NiSc2TiO6 (R3) by r²SCAN+U → electron DOS effective mass 11 m_0, N_c at 300 K 9.6e+20 cm⁻³, ΔE to next CB (same spin) 0.03 eV, hole eff. mass 13 m_0, valence-band density-of-states effective mass 22 m_0, effective valence band density of states (300 K) 2.6e+21 cm⁻³